Calculated properties

compound; symmetry; case; functional; calculated band gap [eV]
Fe2Co5Si; Pbam; -; PBEsol+DMFT; 0.00
Rb2K2LiAgAs2; P-1, triclinic; -; r2SCAN meta-GGA; 1.37
Pd5NiGeSi2; Amm2; (010) surface, 22.5 Å film; HSE06 hybrid DFT; 0.00
Sc4ZrRh5; P4/mmm; (110) surface, 9.1 Å film; HSE06 hybrid DFT; 0.00
CaMnRhP2(100) surface; I-4m2, tetragonal; film 5.9 angstroms in thickness; HSE06 hybrid DFT; 0.00
SrSbO2Cl; Cmcm, orthorhombic; -; HSE12; 4.50
CoSi (cobalt monosilicide); Pnma, orthorhombic; (100) surface plane, film 7.9 angstroms in thickness; rMS-RPBEl; 0.00
NaLiTe; P4/nmm, tetragonal; -; GW (G0W0@r²SCAN); 3.75
Sr2AlGeAs; P21/m; -; HSE06 hybrid DFT; 0.61
Hf4MoPd3; P4/mmm, tetragonal; -; GGA-PBEsol; 0.00
TaW3; Immm, orthorhombic; -; r2SCAN meta-GGA; 0.00
YWN3(010) surface; Ama2, orthorhombic; film 7.2 angstroms in thickness; HSE06 hybrid DFT; 2.83